* Hg1 Rb2 S4 Sn1 (I-42m, no. 121): r2SCAN meta-GGA formation energy from the elements -0.88 eV/atom
* chalcopyrite CuGaSe2: HSE06 hybrid DFT calculated electronic band gap 1.35 eV; vs measured: band gap = 1.68 eV (chalcopyrite, 300 K)